Computed values

Crystal  Symmetry  Case  Method  Remark  Result
orthorhombic La$_{2}$Ru$_{2}$SiGe  Imma  -  r2SCAN  -  density of states within about 0.4 eV of the Fermi level 0.661 states/eV per atom; highest zone-centre vibration of the computed cell 349.5 cm⁻¹; energy of mixing from LaRuGe and LaRuSi in the P4/nmm structure -0.443 meV/atom
orthorhombic Ni$_{3}$PtAl$_{4}$  Pmmm  on the lattice of Ru3PtAl4  r2SCAN  -  density of states within about 0.2 eV of the Fermi level 0.387 states/eV per atom
OsRuFe2P8  C2/m  +1% uniaxial strain along [001]  SevenNet-0+D3(BJ) (machine-learned potential)  -  energy relative to the unstrained cell 0.864 meV/atom; uniaxial stress, positive in tension 2.180 GPa
tetragonal Ti$_{2}$W  I4/mmm  -1.5% biaxial strain in the (001) plane  HISS  without LO-TO splitting  highest zone-center phonon 289 cm⁻¹
half-Heusler TiPtGe  F$\bar{4}$3m  +2% uniaxial strain along [001]  LDA  without LO-TO splitting  highest zone-center phonon 252 cm⁻¹
InSb3SSe5  Cm  -  evGW@r2SCAN  -  calculated band gap 0.85 eV
AsSeCl  P21/m  -  rev-vdW-DF2  -  volume 24.9 Å³ per atom
rhombohedral FeZnSn$_{2}$O$_{6}$  R3  -  r2SCAN  -  largest spin moment on one atom 3.616 μB
CuCd2GaSe4  I-42m  on the lattice of CuHg2GaSe4  r2SCAN  -  mean distance to the nearest neighbour 2.499 Å; mean distance from the Cd site to its 4 nearest neighbours 2.654 Å
GaAgFr₂F₆  Fm3̄m  +1.5% biaxial strain in the (111) plane, other dimensions held  r2SCAN  without LO-TO splitting  highest zone-center phonon 489 cm⁻¹
orthorhombic ScTaN$_{2}$O  Fmm2  -  TASK  doubtful  hole mass (harmonic mean over directions) 1.185 m_e
tetragonal LaScNb$_{2}$O$_{8}$  I$\bar{4}$  -  SevenNet-0+D3(BJ) (machine-learned potential)  doubtful: the cell is unstable against strain in DFT  elastic constant C11 204.7 GPa; elastic constant C12 117.4 GPa; elastic constant C13 79.78 GPa; elastic constant C33 166.9 GPa; elastic constant C44 22.71 GPa